With r2SCAN, we obtain for La4Zn3In (R-3m) an interband imaginary permittivity ε″ at 3 eV of 8.6 and an interband imaginary permittivity ε″ at 5 eV of 5.7. With r2SCAN, we obtain for Ca2CuAu3Ge4 (P-4m2) an interband imaginary permittivity ε″ at 3 eV of 12 and an interband imaginary permittivity ε″ at 5 eV of 6.4. With r2SCAN, we obtain for LiMoFeAl (F-43m) an interband imaginary permittivity ε″ at 3 eV of 18 and an interband imaginary permittivity ε″ at 5 eV of 6.6. Calculations on Ta3NbC2As2 (P3m1) with r2SCAN yield an interband imaginary permittivity ε″ at 0.5 eV of 14, an interband imaginary permittivity ε″ at 0.75 eV of 21, an interband imaginary permittivity ε″ at 1 eV of 35, an interband imaginary permittivity ε″ at 1.25 eV of 35, an interband imaginary permittivity ε″ at 1.5 eV of 27 and an interband imaginary permittivity ε″ at 2 eV of 22.